Calculated properties

1. the gas-phase ion-pair formation e⁻ + Ru(CO)2(CNMe) → Ru(CO)2⁺ + CNMe⁻ (as loosely held pieces) + e⁻, CNMe: methyl isocyanide: ωB97M-V//ωB97X-D3(BJ) (remark: not checked against measurements; unsure, as CCSD(T) disagrees) 0 K thermochemical limit for the reaction 9.21 eV